Simulation summary

With DFT-PBEsol, we obtain for LiIO3 (P63) (-1% uniaxial strain along [0001]) a conduction-band effective mass of 0.74 m_e.
With DFT-HSE06, we obtain for 2H-YCuO₂ a conduction-band effective mass of 0.75 m_e.
With SCAN, we obtain for MgAl2O4 spinel (Fd-3m) (-0.5% biaxial strain in the (110) plane) a conduction-band effective mass of 0.39 m_e.
Calculations on Ga2SSe2 (C2/m) (on the lattice of Sc2SSe2) with DFT-r2SCAN yield a conduction-band effective mass of 0.45 m_e.
With revTPSS, we obtain for O6 Se1 Y2 (I4̄2m) (on the lattice of Y2SO6) a conduction-band effective mass of 0.70 m_e.
Calculations on C3 Ge1 Si2 (Cm) with DFT-r2SCAN (remark: doubtful) yield a conduction-band effective mass of 0.40 m_e.
With r²SCAN+D4, we obtain for C8H4P2 (P21/c) (remark: doubtful) a conduction-band effective mass of 1.44 m_e.
With DFT-r2SCAN, we obtain for Al7 P4 Sb3 (R3) (-3% biaxial strain in the (11-20) plane) a conduction-band effective mass of 0.32 m_e.
With DFT-r2SCAN, we obtain for ReO3-type tungsten trioxide (at 5 GPa) (remark: doubtful) a conduction-band effective mass of 0.26 m_e. Experiment gives WO3 (P21/c) at ambient pressure an electron mass of 0.9 m_e (298 K, approximate value).
Calculations on La1 O2 Te1 Y1 (I4mm) (-0.8% biaxial strain in the (001) plane) with DFT-r2SCAN yield a conduction-band effective mass of 4.15 m_e.
Calculations on K2 O2 Pd1 (Cmc2₁) with DFT-PBEsol (remark: doubtful) yield a conduction-band effective mass of 2.02 m_e.
With mBEEF, we obtain for CaBPO5 (P3221) a conduction-band effective mass of 0.55 m_e.